{"compound": "Cd3Zn3STe5", "space_group": "Cm, monoclinic", "system": "-1.5% (001) biaxial strain", "method": "DFT (PBEsol)", "hole mass (harmonic mean over directions) [m_e]": 0.183, "energy relative to the unstrained cell [meV/atom]": 4.072, "mean in-plane stress, positive in tension [GPa]": -1.391}
{"compound": "Cd5ZnS5Se", "space_group": "P2, monoclinic", "method": "DFT-LDA", "hole mass (harmonic mean over directions) [m_e]": 0.251}
{"compound": "CeIrAs", "space_group": "P63/mmc", "method": "DFT (PBEsol)", "lowest optical phonon at the zone centre (negative if imaginary) [cm⁻¹]": -90.37}
{"compound": "Pb2SnZr3O9", "space_group": "P-3m1", "method": "r2SCAN+rVV10", "volume [Å³/atom]": 14.3}
{"compound": "alpha-NiS", "space_group": "P6_3/mmc, hexagonal", "system": "+1% (0001) biaxial strain", "method": "MACE-MPA-0 (machine-learned potential)", "energy relative to the unstrained cell [meV/atom]": 1.638, "mean in-plane stress, positive in tension [GPa]": 1.938}
{"compound": "H4NF", "space_group": "P6_3mc, hexagonal", "system": "applied [1-100]–[0001] shear of +6.75%", "method": "HSE06@PBE", "calculated smallest direct gap [eV]": 8.227}
{"compound": "Ca2TiSnO6", "space_group": "Pmm2, orthorhombic", "method": "rigid-ion Morse (force field)", "remark": "doubtful", "volume [Å³/atom]": 12.2}
{"compound": "K3TaNb2O9", "space_group": "Cm, monoclinic", "system": "+1% (100) biaxial strain", "method": "MACE-MPA-0 (machine-learned potential)", "energy relative to the unstrained cell [meV/atom]": 1.730, "mean in-plane stress, positive in tension [GPa]": 1.999}